Ru(0001) surface step HCHO(a) → HCO(a) + H(a) (1.9 MeCp/nm² preadsorbed), supercell area of 1.59 nm² by r2SCAN+rVV10//rev-vdW-DF2 (remark: the same calculation in rev-vdW-DF2 missed its lab check on clean surfaces' barriers; the clean surface's cell may differ in width) -> change in apparent activation energy relative to the clean surface, both measured from the gas phase -0.01 eV